First-principles data

orthorhombic ordered Ga$_{0.75}$Al$_{0.25}$As$_{0.75}$Sb$_{0.25}$ (Pmm2) was studied in DFT-PBEsol (remark: doubtful), where its direction-averaged hole mass m$_{h}$ (harmonic mean) equals 0.080 mₑ.
MgZnSe2 (R3m) was studied in DFT-PBEsol, where its direction-averaged hole mass m$_{h}$ (harmonic mean) equals 0.299 mₑ.
A free-standing 2D crystal of beta-gallium(II) sulfide (P6$_{3}$/mmc) (1-layer) was studied in DFT (LDA) (remark: doubtful), where its direction-averaged hole mass m$_{h}$ (harmonic mean) equals 4.683 mₑ.
monoclinic CSi$_{11}$ (C2) was studied in mBJ, where its direction-averaged hole mass m$_{h}$ (harmonic mean) equals 0.288 mₑ.
monoclinic Al$_{3}$InGa$_{2}$P$_{3}$As$_{3}$ (Cm) was studied in DFT (r2SCAN), where its direction-averaged hole mass m$_{h}$ (harmonic mean) equals 0.249 mₑ.
A free-standing 2D crystal of hexagonal Hg$_{3}$AsSe$_{3}$SI (P6$_{3}$mc) (2-layer-thick film) was studied in PBEsol+D3(BJ), where its direction-averaged hole mass m$_{h}$ (harmonic mean) equals 0.530 mₑ.
Within BLYP, monoclinic YAl$_{5}$N$_{6}$ (C2/m) is found to have a direction-averaged hole mass m$_{h}$ (harmonic mean) of 0.542 mₑ.
In2Al3GaSb2As4 (C2) was studied in DFT-PBEsol, where its direction-averaged hole mass m$_{h}$ (harmonic mean) equals 0.080 mₑ and its alloy formation enthalpy from the Imm2 parent compounds InAl$_{2}$SbAs$_{2}$ and InGa$_{2}$SbAs$_{2}$ equals 7.292 meV per atom.
monoclinic KH$_{2}$N (P2$_{1}$/m) was studied in DFT-PBEsol (remark: doubtful), where its direction-averaged hole mass m$_{h}$ (harmonic mean) equals 1.325 mₑ.
orthorhombic ordered Sn$_{0.5}$Ge$_{0.5}$S$_{0.5}$Se$_{0.5}$ (Pmc2$_{1}$) was studied in GLLB-SC, where its direction-averaged hole mass m$_{h}$ (harmonic mean) equals 0.270 mₑ.
Within PBE+D3, tetragonal LiCuS (P4$_{2}$/mmc) is found to have a direction-averaged hole mass m$_{h}$ (harmonic mean) of 0.301 mₑ.
Experimentally, Sb2Te3 (R-3m) has a hole mass of 0.34 m_e (300 K). orthorhombic Sb$_{2}$Te$_{3}$ (antimony(III) telluride) (Pnma) was studied in PBE+D3(BJ), where its direction-averaged hole mass m$_{h}$ (harmonic mean) equals 1.334 mₑ.
rhombohedral ordered Sn$_{0.5}$Ge$_{0.5}$Se$_{0.5}$Te$_{0.5}$ (R3m) was studied in DFT-PBE (remark: doubtful), where its direction-averaged hole mass m$_{h}$ (harmonic mean) equals 0.168 mₑ.
Within revPBE+D3(BJ), trigonal ordered InSe$_{0.5}$S$_{0.5}$ (P$\bar{3}$m1) is found to have a direction-averaged hole mass m$_{h}$ (harmonic mean) of 0.198 mₑ, a G$_{VRH}$ of 17.29 GPa, an E$_{Hill}$ of 44.09 GPa, an elastic stiffness constant C$_{11}$ of 67.54 GPa and an elastic stiffness constant C$_{12}$ of 23.43 GPa.
triclinic ordered Ge$_{0.5}$Sn$_{0.25}$Si$_{0.25}$O$_{2}$ (P1) was studied in DFT-PBE, where its direction-averaged hole mass m$_{h}$ (harmonic mean) equals 3.770 mₑ, its G$_{VRH}$ equals 20.35 GPa, its E$_{Hill}$ equals 42.85 GPa, its maximum phonon frequency at Γ (simulation cell) equals 1009 cm-1 and its alloy formation enthalpy from the P21 parent compounds GeSiO$_{4}$ and GeSnO$_{4}$ equals 4.677 meV per atom.
Within DFT-PBEsol, monoclinic TiZr$_{2}$SiO$_{8}$ (C2/m) is found to have a direction-averaged hole mass m$_{h}$ (harmonic mean) of 2.039 mₑ.
Within PBE+D3(BJ), monoclinic ordered Bi$_{2}$Te$_{1.5}$S$_{0.5}$Se (Pm) is found to have a direction-averaged hole mass m$_{h}$ (harmonic mean) of 0.143 mₑ and an alloy formation enthalpy from the P2/m parent compounds Bi$_{2}$Te$_{2}$Se and Bi$_{2}$S$_{2}$Se of 18.82 meV per atom.
Within DFT-PBE, TaNbN2 (C2) is found to have a direction-averaged hole mass m$_{h}$ (harmonic mean) of 0.178 mₑ.
A free-standing 2D crystal of ordered PbSe$_{0.5}$S$_{0.5}$ was studied in DFT-PBE, where its direction-averaged hole mass m$_{h}$ (harmonic mean) equals 0.158 mₑ.
monoclinic LaLu$_{2}$YO$_{6}$ (Pm) was studied in DFT (LDA), where its direction-averaged hole mass m$_{h}$ (harmonic mean) equals 0.975 mₑ and its alloy formation enthalpy from the Pm parent compounds La$_{3}$YO$_{6}$ and Lu$_{3}$YO$_{6}$ equals 27.35 meV per atom.
cubic ordered Na$_{1.75}$Li$_{0.25}$Se (P$\bar{4}$3m) was studied in r2SCAN+D3(BJ), where its direction-averaged hole mass m$_{h}$ (harmonic mean) equals 0.857 mₑ, its G$_{VRH}$ equals 16.57 GPa, its E$_{Hill}$ equals 41.73 GPa, its maximum phonon frequency at Γ (simulation cell) equals 274.5 cm-1, its alloy formation enthalpy from the Fm$\bar{3}$m parent compounds Li$_{2}$Se and Na$_{2}$Se equals 19.86 meV per atom and its Poisson's ratio (Voigt–Reuss–Hill average) equals 0.259.
Within revTPSS, orthorhombic ZrGeHf$_{4}$O$_{12}$ (I222) (remark: doubtful) is found to have a direction-averaged hole mass m$_{h}$ (harmonic mean) of 2.763 mₑ.
Within DFT-PBEsol, cubic Sr$_{2}$OsH$_{6}$ (Fm$\bar{3}$m) (remark: doubtful) is found to have a direction-averaged hole mass m$_{h}$ (harmonic mean) of 4.608 mₑ.
NaAgCl2 (P4/mmm) was studied in DFT-PBE, where its direction-averaged hole mass m$_{h}$ (harmonic mean) equals 0.666 mₑ.
monoclinic ordered W$_{0.5}$Mo$_{0.5}$Se$_{0.5}$Te$_{1.5}$ (P2$_{1}$/m) was studied in optB88-vdW, where its direction-averaged hole mass m$_{h}$ (harmonic mean) equals 1.526 mₑ.
A free-standing 2D crystal of rhombohedral SnSb$_{2}$Te$_{4}$ (R$\bar{3}$m) (2-layer-thick film) was studied in r2SCAN+rVV10, where its direction-averaged hole mass m$_{h}$ (harmonic mean) equals 0.527 mₑ.
Within revPBE, orthorhombic BaSnHfZrO$_{6}$ (Fmm2) (remark: doubtful) is found to have a direction-averaged hole mass m$_{h}$ (harmonic mean) of 2.264 mₑ.
Within DFT-PBEsol, rhombohedral NiTiCl$_{6}$ (R3) (remark: doubtful) is found to have a direction-averaged hole mass m$_{h}$ (harmonic mean) of 3.457 mₑ.
Within DFT (LDA), Se2S7 (P1) (remark: doubtful) is found to have a direction-averaged hole mass m$_{h}$ (harmonic mean) of 0.558 mₑ.
trigonal In$_{3}$Al$_{3}$Sb$_{2}$PAs$_{3}$ (P31m) was studied in DFT-PBE, where its direction-averaged hole mass m$_{h}$ (harmonic mean) equals 0.104 mₑ, its G$_{VRH}$ equals 28.55 GPa, its E$_{Hill}$ equals 72.70 GPa, its maximum phonon frequency at Γ (simulation cell) equals 379.3 cm-1, its alloy formation enthalpy from the P3m1 parent compounds InAlPAs and InAlSbAs equals -8.595 meV per atom and its Poisson's ratio (Voigt–Reuss–Hill average) equals 0.273.
rhombohedral Mg$_{6}$P$_{3}$BrCl$_{2}$ (R32) was studied in revPBE, where its direction-averaged hole mass m$_{h}$ (harmonic mean) equals 0.670 mₑ.
Within DFT (r2SCAN), cubic LaBi$_{3}$Al$_{4}$O$_{12}$ (Im$\bar{3}$m) is found to have a direction-averaged hole mass m$_{h}$ (harmonic mean) of 1.205 mₑ.